clean (001) face of TiSi2 in the C54 structure, surface Ti atom (bonded to 10 Si, and to C of the adsorbate; 2.1 Å below the adsorbate-free surface's top heavy atom) beside reacted CF (split into C (on Si and Ti) and F (on Ti)), adsorption density 0.64 nm⁻²; PBEsol ΔSCF on r²SCAN+rVV10 geometries (remark: its lab check passed, but had no case like this; the thin slab distorts; the surface is metastable, as it has a lower form; other products may be lower); Ti 2p3/2 core-level shift with respect to the substrate line: 0.33 eV
wurtzite aluminum nitride, S-Be pair (S_N–Be_Al), charge +1, spin 1/2, about Cs symmetry, nucleus: Be with 2 N at 1.63 Å and 1 S at 2.04 Å, part of the defect, 2.5 Å from the atom with the most spin; HSE06; site-projected net spin of p character (PAW sphere): -0.001 electrons
θ-Al2O3 (C2/m), Hf on Al's site next to Hf on Al's site, charge +1, spin 1/2, on the Al site with 6 O at a mean 1.93 Å and the Al site with 6 O at a mean 1.93 Å, about Cs symmetry, nucleus: O with 1 Al at 1.74 Å and 2 Hf at 2.07 Å, 2.07 Å from the atom with the most spin; r²SCAN on HSE06 geometries; electric quadrupole interaction constant eQV_zz/h of O-17: -1.45 MHz; net unpaired spin inside the atomic Voronoi polyhedron: 0.086 electrons
clean W(110) single-crystal surface, ordered monolayer of the alcohol C10H5F17O (R-OH → RO* + ½ H2, R = 1H,1H,2H,2H-perfluorodecyl), molecular coverage 2.36 nm⁻², 1 per periodic cell; BEEF-vdW on rev-vdW-DF2 geometries (remark: not checked against measurements); SAM formation energy per molecule vs the unfunctionalized surface and gas-phase precursor (negative if exothermic): -2.10 eV; work function Φ of the uncoated substrate: 5.05 eV
a shorted capacitor of wurtzite Al0.67Sc0.33N (0001) between Ti-ended TiN(111) electrodes, 8 cation planes thick, ordered alloy with zigzag chains of the rarer cation, rock-salt TiN strained to fit the film, abrupt single-domain model, with Hf in place of all the outermost cations at its top interface, at the bottom electrode; PBEsol with a finer k-mesh on r²SCAN+rVV10 geometries (remark: the same calculation in r2SCAN+rVV10 missed its lab check; the electrode is strained by up to 5.6%; includes any change in the interface's bonding); ΔΦ_B for electrons (P away from electrode − P toward electrode): -1.21 eV
AlH2(dmap) adsorbed on Ni(111), dmap: 1-dimethylamino-2-propoxide; RPBE//rev-vdW-DF2 (remark: the same calculation in rev-vdW-DF2 missed its lab check; some starts fell apart, so it may be short-lived); energy of adsorption (negative = exothermic): -0.72 eV; ΔE_f (vs. Al(s), CH4(g), H2O(g), NH3(g), H2(g)): 4.37 eV
dissociation of adsorbed TaCl5 into adsorbed TaCl4 and Cl on the I-covered, Al-terminated Al3Ta(110) surface (4.3 I nm⁻²), surface cell area 1.4 nm²; RPBE//rev-vdW-DF2 (remark: the reactant is unbound in this method, so this means little; the top lies below the separated reactants or products); reaction barrier measured from the adsorbed reactant: 0.30 eV
disilicon dinitride oxide (Cmc2_1), F-Al pair (F_O–Al_Si), charge -1, spin 1/2, about C1 symmetry, nucleus: N with 3 Si at 1.71 to 1.78 Å, 1.78 Å from the atom with the most spin; r²SCAN on HSE06 geometries (remark: this charge is never the stable one); e²Qq/h (¹⁴N): -2.09 MHz; net unpaired spin inside the atomic Voronoi polyhedron: 0.104 electrons
amorphous In-Ga-Zn oxide (In:Ga:Zn = 3:1:2), Zn atom (bonded to 4 O; 3.96 Å from the defect) at interstitial H (charge +1; as a hydroxyl; nearest metals Zn at 2.5 Å, In at 2.5 Å, In at 2.8 Å, In at 2.9 Å and Ga at 2.9 Å); r²SCAN (remark: not checked against measurements; a learned potential made the glass; without the cell's charged background, about 0.2 eV higher per unit of positive charge; with the core hole its sign may differ); initial-state zinc 1s core-electron binding energy minus its mean value in the film without defects: -0.18 eV; initial-state Zn 1s core-level binding energy shift relative to the same atom in the defect-free structure: 0.04 eV
vacant O site near the interface of orthorhombic-phase Hf0.5Zr0.5O2(100) on amorphous SiO2, located 0.3 Å inside the orthorhombic Hf0.5Zr0.5O2 layer from interface 2; HISS (remark: one site in one model; shallow levels aren't counted; the defect moves or rebonds away from this site; a charge that is stable in HSE06 wasn't tried in r2SCAN); stable charge state with the Fermi level at the VBM of orthorhombic Hf0.5Zr0.5O2: 2 e; most stable charge state for E_F at the conduction band minimum of orthorhombic Hf0.5Zr0.5O2: -2 e
non-crystalline InGaZnO4 formed by cooling at 3 kelvin per picosecond, O atom (bonded to 1 In, 1 Ga and 1 Zn; 2.82 Å from the defect) at an O vacancy holding one H (charge -1; as H on metal; the missing O was bonded to 1 In, 1 Ga and 1 Zn; nearest metals Zn at 1.7 Å, In at 2.0 Å, Ga at 2.6 Å, Ga at 3.4 Å and Ga at 3.6 Å); LAK on r²SCAN geometries (remark: such values missed their lab check; a learned potential made the glass; metals trap two of the electrons, and in HSE06 such forms are almost never as stable as charge +1); oxygen-17 quadrupolar coupling C_Q: 3.61 MHz
Mg/Si co-doped rocksalt Al0.67Sc0.33N with 4.17% Mg and 4.17% Si on the cation sites, fully relaxed, single Al28Sc16Si2Mg2N48 SQS; r²SCAN (remark: the same calculation in r2SCAN+rVV10 missed its lab check); total energy difference with respect to the wurtzite phase: 157.2 meV per formula unit
adsorbed SiH3SiHSiH3 on a CoSi(100) surface terminated by cobalt and silicon and already carrying 2.6 acetylacetonate ligands per square nanometer, 1.56 nm² cell, acac: acetylacetonate; RPBE//rev-vdW-DF2 (remark: the same calculation in rev-vdW-DF2 missed its lab check on clean surfaces; the clean surface's cell may differ in width); ΔE_ads relative to the clean surface (positive = weaker adsorption): 2.00 eV
gas-phase oxidative addition Rh(EtCp) + SiH2Cl2 → RhH(SiHCl2)(EtCp); ωB97X-D3(BJ) (remark: a species has a lower, rearranged form; an atom bridges the metal and another atom in the product); interatomic distance of the former Si–H bond in the product: 2.22 angstrom; Mayer bond order between the formerly bonded Si and H atoms in the product: 0.19; r(Rh–Si) for the bond formed in the product: 2.19 angstrom; Rh-Si Mayer BO (bond formed, product): 0.96; r(Rh–H) for the bond formed in the product: 1.57 angstrom; Rh-H Mayer BO (bond formed, product): 0.74
wurtzite GaN (P63mc), Ag on Ga's site, charge 0, spin 1, about Cs symmetry, nucleus: Ga with 4 N at 1.94 to 1.95 Å, 1.94 Å from the atom with the most spin, mean of 2 alike, the higher in axial coupling's size of 2 such; HSE06 (remark: the isotropic part lacks core polarization); gallium-69 contact hyperfine constant: -30.0 MHz; ⁶⁹Ga anisotropic hyperfine parameter b (A∥ = a + 2b): 0.94 MHz
interfacial N dangling bond backed by three Ga, with F added, in Si3N4 on the polar faces of GaN, Si3N4/GaN interface 2, nitrogen-polar (000-1) orientation of the GaN, 1.1 Å into the GaN; r²SCAN (remark: one site in one model; a lower structure may be missing; the passivant doesn't stay bonded at the defect; the defect moves or rebonds away from this site; the same calculation in HSE06 missed its lab check); Fermi level position above the GaN VBM where the stable charge state changes between 0 and -1: 1.05 eV; Fermi level position above the GaN VBM where the stable charge state changes between -1 and -2: 1.46 eV